First-principles data

At the rigid-ion Morse (force field) level, SnGeO4 (space group Cmmm) (+3% uniaxial strain along [001], other dimensions held) shows a strain energy of 13.15 meV atom⁻¹ and a uniaxial normal stress (compression negative) of 12.74 GPa.
At the SevenNet-l3i5 (machine-learned potential) level, LiKTe (space group No. 129) (biaxially strained by +2% in the (001) plane, cell otherwise fixed) shows a strain energy of 3.315 meV atom⁻¹ and a mean in-plane stress σ∥ (positive = tensile) of 0.828 GPa.
At the GGA-PBEsol level, K2HfF6 (space group C2/c) (+2% biaxial strain in the (001) plane) shows a strain energy of 2.297 meV atom⁻¹ and a mean in-plane stress σ∥ (positive = tensile) of 1.432 GPa.
At the GGA-PBEsol level, ordered Sn0.25Ge0.75Te (space group No. 12) (uniaxially strained by +1.6% along [001], zero transverse strain) shows a strain energy of 2.033 meV atom⁻¹ and a uniaxial normal stress (compression negative) of 1.526 GPa.